First-principles data

DFT-r2SCAN run on Ba2TiSnO6 [P4/mmm] finished: computed band gap Eg = 2.24 eV
DFT-PBE run on IrTaO4 [P2_1/c] (remark: doubtful: the gap is so narrow that the bands may be inverted) finished: me* = 0.96 mₑ
DFT-r2SCAN run on LiLaHfTiO6 [F-43m], at 2.5 GPa finished: computed band gap Eg = 2.93 eV
PBE+U run on Al2In2Pt4Eu [P6_3/mmc] finished: net magnetization = 0.79 μB/atom